DFT results

rev-vdW-DF2 run on CH₃C(CH₃)NCH on Si-terminated CoSi₂(111) (remark: this method missed its lab check) finished: formation energy w.r.t. CH₄(g) + NH₃(g) + H₂(g) = 3.53 eV
rev-vdW-DF2//r2SCAN+rVV10 run on initially bare Cu(100), after adsorbing 1.0 Br per nm², removal of one surface atom as Cu(g), 1.01 nm² cell (remark: not checked against measurements; an upper bound) finished: lowest-energy removal cost among the sites examined, any ligands taken off the surface = 3.96 eV
HSE06 ΔSCF on r2SCAN geometries run on zinc-blende Si₀.₅Ge₀.₅ (F4̄3m, No. 216), copper at an interstitial site (Cuᵢ), an ordered alloy, charge +1, atom: Ge with 4 Si at 2.40 to 2.44 Å and 1 Cu at 2.80 Å, 2.8 Å from the defect (remark: such values missed their lab check; one k-point can split like atoms by about 0.3 eV) finished: ΔBE(Ge 2p) vs. defect-free bulk = 0.37 eV
r2SCAN ΔSCF run on indium zinc oxide (amorphous, 5 In per 1 Zn), O atom (neighbours In at 2.10 Å (which has 5 O), In at 2.13 Å (5 O), In at 2.14 Å (5 O), Zn at 2.41 Å (5 O); 2.88 Å from the defect) at an O vacancy holding one H (charge +1; as H on metal; the missing O was bonded to 4 In; nearest metals In at 2.0 Å, In at 2.2 Å, In at 2.8 Å, In at 3.0 Å and In at 3.6 Å) (remark: not checked against measurements; a learned potential made the glass; without the cell's charged background, about 0.2 eV higher per unit of positive charge) finished: ΔBE(O 1s) relative to the O mean in the defect-free film = 0.13 eV